Computed values

interstitial Ni in amorphous As2Se3, net charge +3, mean of per-cell minimum-energy sites by DFT (r2SCAN) (remark: this method missed its lab check; a learned potential made the glass; charge or spin leaves the guest in some cells; the guest binds to a flaw of the glass in some cells) → NN distance around Ni 2.38 Å